DFT results

With EAM (force field), we obtain for MgPt8 (I4/mmm) an average volume per atom of 15 Å³/atom.
With PET-OMat-S (machine-learned potential), we obtain for Cd3HgTe4 (Pm-3m) an average volume per atom of 29 Å³/atom.
With DFT (r2SCAN), we obtain for CuInNiSn2 (P3m1) a D_calc of 8.107 g/cm³, an average distance from each atom to its closest neighbor of 2.699 Å, a cell parameter a of 4.357 Å, a unit-cell edge length c of 5.912 Å and an avg. NN distance at the In site (11 neighbors) of 3.019 Å.
With DFT (LDA), we obtain for CsInZnSe2 (Cmme) (remark: doubtful: the gap is so narrow that the bands may be crossed or inverted) a calculated lowest direct bandgap of 0.093 eV.
With DFT-PBEsol, we obtain for Cd3ZnS4 (R-3m) an average volume per atom of 19 Å³/atom.
Calculations on CoIrGe2 (P21) with DFT (r2SCAN) yield an E_f of -0.1 eV/atom.
With DFT (LDA), we obtain for YCuSe2 (C2/m) a harmonic mean of the directional hole effective masses of 0.372 m₀.
Calculations on Ca5B3O9F (Cm) (+4.5% shear strain between [100] and [010]) with HSEsol yield an onset of the high-absorption region (α ≥ 10/μm) of 7.724 eV, a reflectance at 589 nm of 6.004 %, an index of refraction at 589 nm of 1.649, a 589 nm extinction coefficient of 0.000, an index of refraction at 193 nm of 1.881 and a 193 nm extinction coefficient of 0.002.